## NpOSe(100) surface (P4/nmm), d_slab = 9.5 Å
SOGGA results
largest spin moment on one atom: 3.367 μB

## Cs2AgFeCl6 (cesium silver iron chloride) (Fm-3m), (110) face, d_slab = 7.1 Å
HSE06 results
remark: not the ground state
largest spin moment on one atom: 4.125 μB